Simulation summary

Task: estimate the r2SCAN meta-GGA result for H at an interstitial site (H$_\text{i}$) in hexagonal titanium arsenide (P6$_{3}$/mmc).
Answer: H binding energy (one added atom) -0.89 eV, ΔV$_{rel}$(H_i) 2.2 Å3 and M$_{tot}$(host cell + one H atom) − M$_{tot}$(host cell) 0.00 μ_B

Task: estimate the r2SCAN+rVV10 result for interstitial H in MgHg4Te5 (I-4m2) (remark: may include the filling of a band).
Answer: H binding energy (one added atom) -1.38 eV